Computed values

Task: estimate the binary-encounter-Bethe (BEB) theory on G0W0 levels//ωB97X-D3(BJ) result for gaseous RuI4 (name: ruthenium tetraiodide) (remark: not checked against measurements).
Answer: total cross section for ionization by electron impact at 70 eV 27.8 Å², total cross section for ionization by electron impact at 100 eV 25.6 Å², total cross section for ionization by electron impact at 200 eV 18.9 Å², total cross section for ionization by electron impact at 500 eV 10.5 Å² and total cross section for ionization by electron impact at 1000 eV 6.24 Å²

Task: estimate the binary-encounter-Bethe (BEB) theory on G0W0 levels//ωB97X-D3(BJ) result for gaseous ZnEt(OSiMe3) (name: ethyl(trimethylsiloxo)zinc) (remark: not checked against measurements).
Answer: total cross section for ionization by electron impact at 70 eV 23.3 Å², total cross section for ionization by electron impact at 100 eV 22.9 Å², total cross section for ionization by electron impact at 200 eV 18.6 Å², total cross section for ionization by electron impact at 500 eV 11.3 Å² and total cross section for ionization by electron impact at 1000 eV 7.01 Å²